Calculated properties

According to HSE06, cubic ordered ZrAuAl0.75Ga0.25 in #215 has a ρ of 8.762 g/cc, a mean nearest-neighbour distance of 2.711 Å, a lattice parameter a of 6.274 Å, an average nearest-neighbor distance around Ga (CN = 4) of 2.734 Å and an average nearest-neighbor distance around Al (CN = 4) of 2.711 Å.